Calculated properties

r²SCAN+rVV10 run on C8H10FeO4 (P-1, triclinic) finished: energy above hull (E_hull) = 115 meV/atom, E_coh per atom = 4.90 eV per atom, mass per unit volume = 1.82 g/cm³
r²SCAN run on SrAuSn4 (Cmcm, orthorhombic) finished: color coordinate L* = 85, a* value = -2, CIELAB b* = 1, C* = 2
r²SCAN run on Cu5Au6Si (Immm, orthorhombic) finished: color coordinate L* = 84, a* value = 5, CIELAB b* = 13, C* = 13
r²SCAN run on Y3Hf3TaN8 (R-3m, rhombohedral) finished: atomic volume = 13.3 Å³/atom
r²SCAN+rVV10 run on C12H8IN3 (P-1, triclinic) finished: single-crystal elastic constant C11 = 17.1 GPa, single-crystal elastic constant C12 = 7.8 GPa, single-crystal elastic constant C13 = 7.2 GPa, single-crystal elastic constant C22 = 32.4 GPa, single-crystal elastic constant C23 = 7.9 GPa, single-crystal elastic constant C33 = 32.0 GPa
r²SCAN run on Ti6CoSe2 (P-62m) finished: nearest-neighbour Ti–Co distance = 2.39 angstrom, nearest-neighbour Ti–Se distance = 2.66 angstrom
r²SCAN run on ScAg2Au8 (C2/m) finished: imaginary part of the interband dielectric function at 3 eV = 10, imaginary part of the interband dielectric function at 5 eV = 5.4
r²SCAN run on VCo3Pt12 (P4/mmm, tetragonal) finished: V-3d N(EF) per eV per V atom = 1.55, Co-3d N(EF) per eV per Co atom = 0.53, Pt-5d N(EF) per eV per Pt atom = 0.84